RbCrTeO6 (P312), at 5 GPa by LDA => maximum local spin moment 0.912 μ_B